{"compound": "WC-type niobium mononitride(112̄0) surface", "space_group": "P6̄m2, #187", "system": "5.9 Å thin film", "method": "GGA-PBE", "density of states within about 0.2 eV of the Fermi energy [states/eV per atom]": 0.618}
{"compound": "V₃Si₄As₂(001) surface", "space_group": "C222, #21", "system": "12.9 Å thin film", "method": "LDA", "density of states within about 0.2 eV of the Fermi energy [states/eV per atom]": 0.589}
{"compound": "TiNbGe₂", "space_group": "Cmmm, #65", "method": "PW91", "density of states within about 0.2 eV of the Fermi energy [states/eV per atom]": 0.583}
{"compound": "ScIr₃", "system": "slab cut parallel to the (111) plane, thickness ~9 Å, Ti replacing the outermost Sc atoms", "method": "GGA-PBEsol", "density of states within about 0.2 eV of the Fermi energy [states/eV per atom]": 1.156}